Computed values

compound	space group	case	functional	result
TiAu2	I4/mmm	Mg substituting for Ti, 20% Mg	N12	average DOS within approximately ±0.4 eV of the Fermi level 0.609 states/eV per atom; total magnetization of the cell 0.000 Bohr magnetons; maximum site-projected spin moment 0.000 Bohr magnetons
hexagonal Ru7Co3	P-6m2, #187	substitutional gallium impurity at the cobalt site (Ga(Co)) (site 2 of 2), dopant: Ga, 16.7%	DFT (r2SCAN)	average DOS within approximately ±0.4 eV of the Fermi level 0.888 states/eV per atom; spin polarization ratio near the Fermi energy -8.76 %; total magnetization of the cell 7.91 Bohr magnetons; maximum site-projected spin moment 1.786 Bohr magnetons
Co2AlSi2	P-3m1	In substituting for Al, 1 in 9	r²SCAN+rVV10+SOC	average DOS within approximately ±0.4 eV of the Fermi level 0.324 states/eV per atom
trigonal Sc3GeS2	P-3m1, #164	-	HSE12s	average DOS within approximately ±0.4 eV of the Fermi level 0.307 states/eV per atom
A15 V3Sn	-	-	WC	average DOS within approximately ±0.4 eV of the Fermi level 1.403 states/eV per atom
tetragonal YZnGa2	P4/mmm, #123	neutral zinc-on-gallium antisite defect (Zn(Ga)), supercell of 32 atoms	BEEF-vdW	average DOS within approximately ±0.4 eV of the Fermi level 0.376 states/eV per atom
orthorhombic iron monoboride	Cmcm, #63	substitutional scandium impurity at the iron site (Sc(Fe)), site fraction 1/12	r²SCAN+rVV10	average DOS within approximately ±0.4 eV of the Fermi level 0.495 states/eV per atom; spin polarization ratio near the Fermi energy -29.02 %; total magnetization of the cell 21.68 Bohr magnetons; maximum site-projected spin moment 2.264 Bohr magnetons
monoclinic Li2Mn3Te4	Cm, #8	-	rev-vdW-DF2	average DOS within approximately ±0.4 eV of the Fermi level 0.560 states/eV per atom; spin polarization ratio near the Fermi energy -21.10 %; maximum site-projected spin moment 4.122 Bohr magnetons
orthorhombic Ti2Pt3Ni3	Pmmm, #47	neutral titanium-on-platinum antisite defect (Ti(Pt)) (next to 6 Ni, 2 Pt and 4 Ti), supercell of 32 atoms	DFT (r2SCAN)	average DOS within approximately ±0.4 eV of the Fermi level 0.520 states/eV per atom; spin polarization ratio near the Fermi energy 4.42 %; total magnetization of the cell 1.597 Bohr magnetons; maximum site-projected spin moment 0.603 Bohr magnetons
orthorhombic LaAuCuPt	Cmc21, #36	-	TM	average DOS within approximately ±0.4 eV of the Fermi level 0.400 states/eV per atom
rhombohedral Mn2Pd4SnSb	R-3m, #166	substitutional cadmium impurity at the antimony site (Cd(Sb)), site fraction 1/4	r²SCAN+rVV10	average DOS within approximately ±0.4 eV of the Fermi level 0.383 states/eV per atom; spin polarization ratio near the Fermi energy -10.74 %; total magnetization of the cell 35.27 Bohr magnetons; maximum site-projected spin moment 4.284 Bohr magnetons
rhombohedral Pd2AuSi4	R-3m, #166	substitutional germanium impurity at the silicon site (Ge(Si)) (7-fold site), site fraction 1/28	HISS	average DOS within approximately ±0.4 eV of the Fermi level 0.245 states/eV per atom
MnNi2Zn	Fm-3m	-	DFT (PBEsol)	average DOS within approximately ±0.4 eV of the Fermi level 0.616 states/eV per atom; spin polarization ratio near the Fermi energy -22.01 %; maximum site-projected spin moment 3.252 Bohr magnetons
V3Al	Pm-3n	As substituting for Al, 1 in 8	DFT (r2SCAN)	average DOS within approximately ±0.4 eV of the Fermi level 1.198 states/eV per atom; spin polarization ratio near the Fermi energy -15.36 %; total magnetization of the cell 12.06 Bohr magnetons; maximum site-projected spin moment 0.441 Bohr magnetons
monoclinic Ti8C3N2	C2/m, #12	substitutional bismuth impurity at the titanium site (Bi(Ti)) (next to 3 C and 1 N), site fraction 1/16	hybrid DFT (HSE06)	average DOS within approximately ±0.4 eV of the Fermi level 0.385 states/eV per atom
Zr2Ti3NbN6	Pmm2	-	DFT (LDA)	average DOS within approximately ±0.4 eV of the Fermi level 0.420 states/eV per atom